Calculated properties

Task: estimate the AM05 result for the (10-10) facet of Ti6Bi2P in P-62m, No. 189 (12.5 Å film).
Answer: calculated Eg 0.00 eV